First-principles data

gold adatom on silver (111) by transition-state theory on PBEsol with r²SCAN+rVV10's prefactor (remark: the same calculation in r2SCAN+rVV10 missed its lab check on barriers; only a scale, as the barrier is under 3 kT) => surface-diffusion hop rate per path, lowest-barrier direction, 100 °C 7.5e+10 s⁻¹, surface-diffusion hop rate per path, lowest-barrier direction, 250 °C 1.7e+11 s⁻¹, surface-diffusion hop rate per path, lowest-barrier direction, 400 °C 2.6e+11 s⁻¹
LaF3(0001), ligand transfer F* + SiCl4 → Cl* + SiFCl3, which hands Cl to a top La atom (originally bonded to 9 F; already with 1 Cl in place of as many F), 1.33 nm² cell by HSE06-D3(BJ)//r²SCAN+rVV10 (remark: r2SCAN+rVV10 missed its lab check on barriers; other bonds change too; the barrier may be largely the molecule's release from another site) => energy barrier from the adsorbed state 0.41 eV, TS energy relative to separated reactants -0.35 eV, reverse activation barrier relative to the adsorbed products 1.03 eV, maximum energy climb along the path through desorption, from any state to a later one 0.73 eV
amorphous InGaZnO<sub>4</sub> (a-InGaZnO<sub>4</sub>), O atom (bonded to 1 Ga and 2 Zn; 1.80 Å from the defect) at interstitial H (charge -1; as a hydroxyl; nearest metals Zn at 2.1 Å, Ga at 2.4 Å, In at 2.5 Å, Zn at 2.6 Å and Zn at 2.7 Å) by HSE06 on r²SCAN geometries (remark: such values missed their lab check; a learned potential made the glass; metals trap two of the electrons, and in HSE06 such forms are almost never as stable as charge +1; includes a lasting rearrangement of the glass) => ¹⁷O C_Q 5.23 MHz
ruthenium (space group P6<sub>3</sub>/mmc) by RPBE on rescaled r²SCAN geometries (remark: not checked against measurements) => area-normalized bulk ballistic conductance G<sub>bal</sub>/A along [2-1-10] at 300 K 1.43 ×10¹⁵ S/m²
an isolated pair of neutral Co and Sn atoms, lowest electronic state found, relative to the separate atoms by scalar-relativistic r²SCAN (remark: not checked against measurements; r2SCAN's free Co atom has a configuration that isn't the lowest in CCSD(T)) => pair potential V(r) at r = 1 Å 155.2 eV, pair potential V(r) at r = 1.1 Å 98.56 eV, pair potential V(r) at r = 1.2 Å 62.46 eV, pair potential V(r) at r = 1.3 Å 39.43 eV, pair potential V(r) at r = 1.4 Å 24.69 eV, pair potential V(r) at r = 1.5 Å 15.25 eV
HP-LaPdSn, r2SCAN structure by r²SCAN+SOC => v<sub>F</sub> (Fermi-surface average) 4.11 ×10⁵ m/s
W(110) (clean surface), ordered monolayer of the phosphonic acid C18H39O3P (R-PO(OH)2 → RPO3* + H2, R = octadecyl), 4.04 molecules per nm², 2 per cell by optB88-vdW on rev-vdW-DF2 geometries (remark: not checked against measurements; noisy by about 0.05 eV) => surface work function prior to functionalisation 5.08 eV
a Si dangling bond (backed by three C) near the interface of nitrided SiO2 on the polar faces of 4H-SiC, 0.7 Å into the 4H-SiC from interface 1, the Si face, (0001), of 4H-SiC against nitrided SiO2, total charge 0, reaction: Si• + H2 → Si-H + H by DFT (r2SCAN) (remark: one path at one site in one model; the end was held apart, and is no minimum; a doubtful saddle; no saddle lies above both ends; the same calculation in HSE06 missed its lab check) => barrier height for the reverse reaction 0.00 eV
amorphous SiO<sub>2</sub> surface bearing 4.1 OH groups per nm², reaction O-H* + MoOF4 → O-MoOF3* + HF at a full inhibitor layer of bis(dimethylamino)dimethylsilane (bound by SiMe2(NMe2)2 + H* → SiC4H12N* + C2H7N; 2.1 per nm²), less one molecule per cell,, 1.45 nm² cell by rev-vdW-DF2//r²SCAN+rVV10 (remark: not checked against measurements; one patch of a glass that a learned potential made; the reference layer relaxed to a lower form; the slab has a lower form) => TS energy relative to separated reactants 0.15 eV, increase in TS energy caused by the inhibitor, relative to the uninhibited surface, each at its best site 0.59 eV, reaction energy from the separated reactants to the adsorbed products -0.11 eV, net reaction energy with reactants and products at infinite separation 0.34 eV
cubic yttrium oxide, lead-for-yttrium substitution, on the 8a site with 6 O neighbours at a mean 2.28 Å by DD-RSH-CAM (remark: the carriers may be the host's own; a charge may not be stable; this method missed its lab check) => lower end of the stable charge-state range -3 e
reaction Cu(acac)2* → Cu(acac)* + acac* on Al-terminated θ-CuAl2(001) precovered with 1.6 CH3CH(CH2)CH3 per nm², 1.83 nm² cell, acac: acetylacetonate by harmonic transition-state theory on r²SCAN+rVV10//rev-vdW-DF2 (remark: the same calculation in rev-vdW-DF2 missed its lab check on clean surfaces' barriers; the surface itself rearranges; counts from the reactant's rearranged layer; no saddle, as the path falls straight to the products; may be too fast, as any rise to the separated fragments isn't counted) => log10 of the unblocked reaction probability per gas-surface encounter at 300 °C (no blocking by the layer) 0.0
amorphous indium-zinc oxide (1:2 In:Zn), In atom (bonded to 6 O at 2.14 to 2.37 Å), defect-free, quenched sample 2 by LAK on r²SCAN geometries (remark: such values missed their lab check, which had only other elements; a learned potential made the glass; the sign means little, as η is near 1) => quadrupole coupling constant C_Q of ¹¹⁵In -164 MHz
free-standing ZrO<sub>2</sub> slab (parent phase: polar orthorhombic Pca21, orientation: (001), cation layers: 6), polar axis c, 1×2 cell, with 2 × (OH⁻ added on the positive face and H⁺ added on the negative face), doped with 1 Ti for Zr per 53 Å² cell, dopants in the outermost cation layer at the polarization's positive face by LDA on r²SCAN+rVV10 geometries (remark: the same calculation in r2SCAN+rVV10 missed its lab check) => segregation energy relative to the slab center (negative = favorable) -0.965 eV per Ti
CH<sub>3</sub>NH(ads) → CH<sub>3</sub>N(ads) + H(ads) on HfN(100) with mixed Hf/N termination by r²SCAN+rVV10//rev-vdW-DF2 (remark: the same calculation in rev-vdW-DF2 missed its lab check; the program warned about an electronic state) => activation energy from the adsorbed reactant 1.65 eV
gas-phase reaction SeClBr → SeCl + Br by a collision-limit estimate on PBE0-D3(BJ) (remark: not checked against measurements) => maximum possible log10 k∞ at 200 °C, k∞ in s⁻¹ -7.1, maximum possible log10 k∞ at 300 °C, k∞ in s⁻¹ -3.2, maximum possible log10 k∞ at 400 °C, k∞ in s⁻¹ -0.5
*CH<sub>2</sub>CCH + *O → *CH<sub>2</sub>CC + *OH on Mo(111) by optB88-vdW//rev-vdW-DF2 (remark: not checked against measurements) => reaction energy at infinite separation of the adsorbed species 0.25 eV